Calculated properties

crystal  space group  case  method  remark  result
413 MAX phase Ti₄AlN₃  -  +3% biaxial strain parallel to (101̄0), zero out-of-plane strain  r²SCAN+D3(BJ)  -  total energy per atom referenced to zero strain 30.64 meV/atom; ⟨σ∥⟩ (tension positive) 13.73 GPa
PdSn₃  Cmce  +3% isotropic strain within the (100) plane  DFT (r2SCAN)  doubtful  total energy per atom referenced to zero strain 18.09 meV/atom
ilmenite-type CuVO₃  R3̄  uniaxial strain ∥ [0001]: +4.5%  MACE-MPA-0 (machine-learned potential)  -  total energy per atom referenced to zero strain 10.39 meV/atom; uniaxial normal stress (compression negative) 6.587 GPa
tetradymite-type Bi₂Se₂Te  -  +4.5% isotropic strain within the (112̄0) plane  rev-vdW-DF2  -  total energy per atom referenced to zero strain 21.07 meV/atom; ⟨σ∥⟩ (tension positive) 2.150 GPa
Mn₂Rh₃Sb  P3̄m1  +3% isotropic strain within the (0001) plane  DFT (PBEsol)  doubtful  total energy per atom referenced to zero strain 27.41 meV/atom
MgZnPt6  Fm-3m  -1.6% biaxial strain in the (111) plane  PET-OMAD-S (machine-learned potential)  -  total energy per atom referenced to zero strain 8.876 meV/atom; ⟨σ∥⟩ (tension positive) -6.069 GPa
TaW₃Cu₂  Cmmm  uniaxial strain ∥ [010]: -1.5%  PET-MAD-S 1.6 (machine-learned potential)  -  total energy per atom referenced to zero strain 2.720 meV/atom; uniaxial normal stress (compression negative) -3.800 GPa
MoPd₈  I4/mmm  -0.75% isotropic strain within the (001) plane  MACE-MPA-0 (machine-learned potential)  -  total energy per atom referenced to zero strain 0.997 meV/atom; ⟨σ∥⟩ (tension positive) -1.412 GPa